Computed values

Calculations on interstitial Si in α-SnO (P4/nmm) with DD-RSH-CAM (remark: this charge state isn't settled) yield a minimum Si–O interatomic distance in charge state +3 of 1.71 Å, a minimum Si–O interatomic distance in charge state +1 of 1.71 Å and a minimum Si–O interatomic distance in charge state 0 of 1.67 Å.
With r2SCAN ΔSCF, we obtain for an In atom (neighbours O at 2.10, 2.15, 2.20, 2.21, 2.22 and 2.23 Å; nearest metal In at 3.20 Å; 2.76 Å from the defect) at interstitial H (charge +1; as a hydroxyl; nearest metals In at 2.5 Å, In at 2.5 Å, In at 2.6 Å, In at 2.7 Å and In at 2.8 Å) in In2O3 in the amorphous state (remark: not checked against measurements; a learned potential made the glass; without the cell's charged background, about 0.2 eV higher per unit of positive charge) an indium 3d core-level binding energy minus its mean value in the film without defects of -0.13 eV.
With CCSD(T)//ωB97X-D3(BJ), we obtain for the gas-phase dissociative ionization e⁻ + ZnMe2 → ZnMe⁺ + CH3 + 2 e⁻ (remark: not checked against measurements) an Eth (thermochemical, 0 K) of 10.47 eV.
With r2SCAN+rVV10, we obtain for MoCl5 adsorbed on a full inhibitor layer of aniline (bound by aniline + OH* → C6H6N* + H2O; 2.7 per nm²), less one molecule per cell, on a-TiO2 with an OH site density of 4.1 sites/nm² (surface cell area 1.46 nm²) (remark: one patch of a glass that a learned potential made) a shortest chlorine–titanium distance, from the molecule to the surface of 2.41 Å, a shortest molybdenum–nitrogen distance, from the molecule to an inhibitor of 2.06 Å, a height of the precursor Mo atom above the topmost heavy atom of the undisturbed layer of -1.6 Å and a Q_Bader(adsorbate) of -0.45 e.
Calculations on an O atom (bonded to 2 In and 1 Ga at 1.84 to 2.20 Å) in amorphous In-Ga-Zn oxide (In:Ga:Zn = 1:3:6) (defect-free, quenched sample 3) with r2SCAN with semicore states (remark: such values missed their lab check; a learned potential made the glass) yield a ¹⁷O QCC (C_Q) of 5.41 MHz.
With RPBE//r2SCAN+rVV10, we obtain for initially unpassivated iridium (111) surface with chlorine adsorbed to an areal density of 5.2 atoms/nm² (0.76 nm² supercell) (remark: r2SCAN+rVV10 missed its lab check on level shifts) a work function of 4.67 eV and a ΔΦ relative to the unmodified surface of -0.69 eV.
With r2SCAN + T-matrix and Boltzmann transport, we obtain for interstitial Mg in 3C-SiC (F-43m) (charge +2, no free-carrier scattering) (remark: this method missed its lab check on dopants that give free carriers; the defect's scattering is probably a little low; may not be converged in the phonon mesh) a kL (300 K, defect conc. 1e17 cm⁻³) of 504 W/m-K, a κL at 300 K with 1 × 10¹⁸ defects/cm³ of 496 W/m-K, a lattice thermal conductivity κl (300 K, 1e19 defects/cm³) of 439 W/m-K, a lattice thermal conductivity at 300 K for a defect concentration of 1 × 10²⁰ cm⁻³ of 279 W/m-K and a phononic thermal conductivity at 300 K with 1 × 10²¹ defects per cubic centimetre of 134 W/m-K.
With r²SCAN, we obtain for amorphous SiO2 with one added Sc atom (in the +2 charge state, mean over the most stable site of each cell) (remark: this method missed its lab check; a learned potential made the glass) a dNN of Sc of 2.14 Å.
With HSE, we obtain for V_O near the HfO2/Si(001) interface (in amorphous HfO2, 0.3 Å from interface 1 (HfO2 on the top Si(001) surface), site bonded to 1 Hf and 2 Si) (remark: one site in one model) a total spin moment in charge state +1 of 1 μ_B, a shortest Si–Hf separation across the vacancy, charge state +1 of 3.68 Å and a peak single-atom spin from Hirshfeld population analysis, on Si, in the +1 charge state of 0.52 μ_B.
Calculations on the isolated neutral Ca–La diatomic system (lowest electronic state found, relative to the separated-atom limit) with scalar-relativistic PBE0 (remark: not checked against measurements) yield a potential energy of interaction with the atoms 1.2 Å apart of 81.03 eV, a potential energy of interaction with the atoms 1.3 Å apart of 56.01 eV, a potential energy of interaction with the atoms 1.4 Å apart of 39.42 eV, a potential energy of interaction with the atoms 1.5 Å apart of 27.80 eV, a potential energy of interaction with the atoms 1.6 Å apart of 19.46 eV and a potential energy of interaction with the atoms 1.8 Å apart of 9.311 eV.
Calculations on the gas-phase reaction P(OH) → P + OH with PBE0-D3(BJ) yield a reactant P-O distance to the leaving group of 1.636 Å, a sum of Wiberg-Mayer bond orders to the leaving ligand of 1.07, a reciprocal of the compliance constant of the bond that breaks of 454 N/m, a net Bader charge on the leaving group in the reactant of -0.74 e and a ΔE_elec for dissociation into unrelaxed fragments of 375 kJ mol⁻¹.
Calculations on gaseous WF5Cl (name: chloropentafluorotungsten) with ωB97M-V without VV10//ωB97X-D3(BJ) yield a net dipole moment of 0.85 D.
Calculations on the acid-hydrolytic rupture of the Si–N linkage of Si(NH2)F2-NH2 (a molecular model of silicon nitride) by H3O⁺ in aqueous media (etchant conc. 1 M, 3 added explicit waters, 2nd alternate to the lowest path located, associative type) with DLPNO-CCSD(T)/CBS//B3LYP-D4 plus ωB97M-V/SMD solvation (remark: this method missed its lab check; ωB97M-V's Si-N barriers are far below those from measured etch rates) yield a Δ‡G at 25 °C (greatest increase from the reactants or any preceding local minimum) of 67.6 kJ mol⁻¹.
Calculations on the reaction TiI4* + Si* → TiI3* + SiI* on Si/Ti-terminated C54-TiSi2(131) (axes a < b < c) with optB88-vdW//rev-vdW-DF2 (remark: this method puts whole depositions too far uphill; the surface itself rearranges) yield a ΔE of reaction with adsorbates at infinite separation of 0.51 eV.
With r2SCAN+rVV10, we obtain for bulk monoclinic (P21/c) ZrO2 (clamped to the polar phase's lattice in its (001) plane, twofold axis a along the polar phase's long axis) (remark: not checked against measurements) an edge a of its 12-atom cell of 5.269 Å, an edge b of its 12-atom cell of 5.059 Å and an edge c of its 12-atom cell of 5.269 Å.
With r2SCAN+SOC + Boltzmann transport with a constant mean free path, we obtain for B2 PdBe (Pm-3m) (r2SCAN structure) (remark: not checked against measurements; the lattice has imaginary phonons at 295 K in one or more functionals) a transverse Lorentz-force magnetoresistance Δρ/ρ (mean over three axes, B × MFP = 100 T nm) of 0.69 %, a transverse Lorentz-force magnetoresistance Δρ/ρ (mean over three axes, B × MFP = 1000 T nm) of 22 %, a longitudinal orbital MR (three-axis average, field × mean free path = 100 T nm) of 0.082 % and a longitudinal orbital MR (three-axis average, field × mean free path = 1000 T nm) of 2.5 %.
With PBE0-D3(BJ)//ωB97X-D3(BJ), we obtain for the gas-phase abstraction Ru(dmbd)(CO)3 + Cl → Ru(CH3C(CH2)C(CH2)CH2)(CO)3 + HCl (dmbd: 2,3-dimethylbutadiene) (remark: the same calculation in ωB97M-V missed its lab check on transition metals' reaction enthalpies) a ΔrH(298 K) of -47.2 kJ mol⁻¹.
With LDA on rescaled PBEsol geometries, we obtain for the step along [0001] on the (10-10) surface of Ru (P63/mmc) (unreconstructed, terrace ending in a close pair of planes, one layer high, from the vicinal (6-1-50) surface with terraces 14.8 Å wide, second lowest-energy edge termination in PBEsol, whose least coordinated atom is Ru with 5 neighbours) (remark: such dipoles came out smaller than the few measured ones) a step dipole per period along the edge (positive values lower the work function) of 0.402 D.
With optB88-vdW//rev-vdW-DF2, we obtain for the overall reaction WO2Cl2 (g) + 2SiCl4 (g) + 7H2 (g) → WSi2 (s) + 10HCl (g) + 2H2O (g) (remark: this method missed its lab check, putting depositions too far uphill) an electronic energy of reaction of 6.73 eV, a reaction Gibbs energy at 200 °C with all gaseous species at partial pressures of 1 bar of 5.41 eV, a reaction Gibbs energy at 300 °C with all gaseous species at partial pressures of 1 bar of 5.06 eV and a reaction Gibbs energy at 400 °C with all gaseous species at partial pressures of 1 bar of 4.71 eV.
With r2SCAN+rVV10, we obtain for a Pca2_1 HfO2 (101) slab in vacuum (8 cation layers) (polar axis along c, under +3% biaxial strain, clean surfaces) (remark: not checked against measurements; it may have no barrier to the lower form; only metastable) a layer-averaged cation Bader charge (cation layer 7, numbered from the positive face of the polarisation) of 2.62 e and a layer-averaged cation Bader charge (cation layer 8, numbered from the positive face of the polarisation) of 2.57 e.
Calculations on the reaction N-H* + AlMe2(OiPr) → N-AlMe2* + iPrOH (AlMe2(OiPr) = isopropoxodimethylaluminium) on amorphous Si3N4 film surface with NH2 and NH site densities of 4.3 and 4.3 nm⁻², respectively (surface cell area 1.16 nm²) with rev-vdW-DF2//r2SCAN+rVV10 (remark: r2SCAN+rVV10 missed its lab check on barriers; a lower path may exist; its edge-sharing tetrahedra may be unusually reactive; one patch of a glass that a learned potential made; the slab has a lower form) yield an activation energy Ea referenced to the adsorbed state of 0.62 eV and a transition-state energy referenced to the reactants at infinite separation of -1.14 eV.
With rev-vdW-DF2, we obtain for the reaction AlH(N(CH3)2)2* → Al(N(CH3)2)2* + H* on Al/Sc-terminated Al3Sc(111) (remark: this method missed its lab check) an activation energy (Ea) relative to the adsorbed reactant state of 0.38 eV and a TS energy vs. gas-phase reactant of -1.73 eV.
Calculations on Nb on In's site in ZnInGaO4 (R3m) (with the pure elements as reservoirs) with rev-vdW-DF2 with HSE06 band edges (remark: not checked against measurements) yield a defect formation enthalpy with the Fermi energy at midgap of -4.24 eV and a most stable charge state with the Fermi level at midgap of 2 e.
Calculations on Zr single atom on defective free-standing 1H-MoS2 monolayer with a seven-atom vacancy (1 Mo + its 6 S neighbours) (adsorption minimum, periodically repeated 74-atom sheet) with r2SCAN+rVV10 yield a HOMO energy referenced to vacuum at the atom-bearing face of -5.74 eV and an E_LUMO vs. vacuum level on the side with the atom of -5.59 eV.